DFT results

With r²SCAN, we obtain for Ca5Ge3 (I4/mcm, no. 140) (temperature: 1170, phases: both) a volume of the crystal at 1170 K, by ab initio dynamics of 29.11 Å³ per atom.